Q: What does DFT (r2SCAN) give for NaCeSe$_2$ (space group R$\bar{3}$m)?
A: The net magnetic moment is 0.00 μB per atom.

Q: What does DFT (r2SCAN) give for RaIr$_4$B$_4$ (space group P4$_2$/n)?
A: The net magnetic moment is 0.00 μB per atom.

Q: What does r²SCAN+U give for LiCrSnO$_4$ (space group Imma)?
A: The net magnetic moment is 0.00 μB per atom.

Task: estimate the DFT (r2SCAN) result for NaMoF$_4$ (space group P$\bar{1}$).
Answer: net magnetic moment 0.00 μB per atom

Q: What does r²SCAN+U+rVV10 give for MgMn3NCl5 (space group P-1)?
A: The net magnetic moment is 0.00 μB per atom.

Task: estimate the r²SCAN+rVV10 result for LiMnS2 (space group I41/amd).
Answer: net magnetic moment 0.00 μB per atom

Q: What does DFT (r2SCAN) give for NaCaSiO$_3$(OH) (space group P2$_1$)?
A: The net magnetic moment is 0.00 μB per atom.

Q: What does r²SCAN+D4 give for C$_3$H$_3$N$_3$Cl$_4$ (space group C2)?
A: The net magnetic moment is 0.00 μB per atom.

Task: estimate the r²SCAN0 result for LuYCl$_6$ (space group P312).
Answer: net magnetic moment 0.00 μB per atom

Q: What does r²SCAN+U+rVV10 give for manganese metasilicate clinopyroxene?
A: The net magnetic moment is 0.00 μB per atom.

Task: estimate the DFT (r2SCAN) result for BiXeBr$_3$ (space group I4$_1$32).
Answer: net magnetic moment 0.00 μB per atom

Q: What does r²SCAN+U give for CaCo$_2$SiO$_6$ (space group Pm)?
A: The net magnetic moment is 0.00 μB per atom.

Task: estimate the r²SCAN+rVV10 result for MnVO$_3$ (space group R$\bar{3}$).
Answer: net magnetic moment 0.00 μB per atom

Q: What does DFT-PBE give for InI$_2$ (indium diiodide) (space group I4$_1$)?
A: The net magnetic moment is 0.00 μB per atom.

Task: estimate the r²SCAN+rVV10 result for Rb$_3$ScCl$_6$ (space group Fm$\bar{3}$m).
Answer: net magnetic moment 0.00 μB per atom

Task: estimate the hybrid DFT (HSE06) result for Ba$_3$Tm$_2$S$_6$ (space group I4/mmm) (remark: 4f moments left out).
Answer: net magnetic moment 0.00 μB per atom

Q: What does DFT-PBE give for NaErCl$_4$ (space group P2/c) (remark: 4f moments left out)?
A: The net magnetic moment is 0.00 μB per atom.

Q: What does DFT (r2SCAN) give for BaGe$_6$ (space group R$\bar{3}$c)?
A: The net magnetic moment is 0.00 μB per atom.

Q: What does DFT (r2SCAN) give for cesium silver rhodium iodide (Cs2AgRhI6) (space group Fm-3m)?
A: The net magnetic moment is 0.00 μB per atom.

Task: estimate the DFT (r2SCAN) result for Nb$_2$Mn$_3$Si (space group P6$_3$/mmc) (remark: the magnetic order is undecided).
Answer: net magnetic moment 0.00 μB per atom

Task: estimate the DFT (r2SCAN) result for LaYB$_4$C$_4$ (space group P4/m).
Answer: net magnetic moment 0.00 μB per atom

Task: estimate the hybrid DFT (HSE06) result for BaCa$_5$O$_6$ (space group C2/m).
Answer: net magnetic moment 0.00 μB per atom

Q: What does DFT (r2SCAN) give for Li$_2$NbAs$_2$ (space group P$\bar{3}$m1) (remark: the magnetic order is undecided)?
A: The net magnetic moment is 0.13 μB per atom.

Q: What does DFT-PBE give for KTlO (space group C2/m)?
A: The net magnetic moment is 0.00 μB per atom.